Computed values

tetragonal ordered Hg0.5Cd0.25Zn0.25S (I-4), temperature: 600, bands: hse06, carriers: electrons, doping: 19
functional: derived from AMSET without the carriers' screening of phonons (r2SCAN's bands fitted to HSE06's, with spin-orbit coupling), and from the phonons' Boltzmann equation (r2SCAN+rVV10)
n-type zT_max at 600 K with κ_lat extrapolated from 300 K: 0.411

pyrite-type CdSe2 (Pa-3)
functional: derived from AMSET without the carriers' screening of phonons (r2SCAN's bands fitted to HSE06's, with spin-orbit coupling), and from the phonons' Boltzmann equation (r2SCAN+rVV10)
n-type zT_max at 600 K with κ_lat extrapolated from 300 K: 0.76

monoclinic AuGaTeS (Cc)
functional: derived from AMSET without the carriers' screening of phonons (r2SCAN's bands fitted to HSE06's, with spin-orbit coupling), and from the phonons' Boltzmann equation (r2SCAN+rVV10)
n-type zT_max at 600 K with κ_lat extrapolated from 300 K: 1.56

orthorhombic Mg2ZnSe2S (Cmc2_1)
functional: derived from AMSET without the carriers' screening of phonons (r2SCAN's bands fitted to HSE06's, with spin-orbit coupling), and from the phonons' Boltzmann equation (r2SCAN+rVV10)
n-type zT_max at 600 K with κ_lat extrapolated from 300 K: 0.0395

orthorhombic Ag2CdSiS4 (Pmn2_1)
functional: derived from AMSET without the carriers' screening of phonons (r2SCAN's bands fitted to HSE06's, with spin-orbit coupling), and from the phonons' Boltzmann equation (r2SCAN)
n-type zT_max at 600 K with κ_lat extrapolated from 300 K: 0.411

ZrSnSe4 (Imm2)
functional: derived from AMSET without the carriers' screening of phonons (r2SCAN's bands fitted to HSE06's, with spin-orbit coupling), and from the phonons' Boltzmann equation (r2SCAN+rVV10)
n-type zT_max at 600 K with κ_lat extrapolated from 300 K: 0.694

rhombohedral LiGe3SbTe5 (R3m)
functional: derived from AMSET without the carriers' screening of phonons (r2SCAN's bands fitted to HSE06's, with spin-orbit coupling), and from the phonons' Boltzmann equation (r2SCAN+rVV10)
n-type zT_max at 600 K with κ_lat extrapolated from 300 K: 0.413

rhombohedral SrBi2Te4 (R-3m)
functional: derived from AMSET without the carriers' screening of phonons (r2SCAN's bands fitted to HSE06's, with spin-orbit coupling), and from the phonons' Boltzmann equation (r2SCAN+rVV10)
n-type zT_max at 600 K with κ_lat extrapolated from 300 K: 0.171